{"compound": "monoclinic Cs2Mg2KTlTe4", "space_group": "Cm", "system": "+1.5% shear strain between [100] and [010]", "method": "PBEsol", "remark": "doubtful", "CBM effective mass [m0]": 0.41}
{"compound": "rhombohedral RbYBiH", "space_group": "R3m", "system": "on the lattice of RbInBiH", "method": "r2SCAN", "remark": "doubtful", "CBM effective mass [m0]": 1.71}